BeAl2SiO6 (space group #14) / r2SCAN / rigidity modulus 141 GPa / elastic modulus (E) 346 GPa
NaSc9N9 (space group P4/mmm) / r2SCAN / rigidity modulus 107 GPa / elastic modulus (E) 255 GPa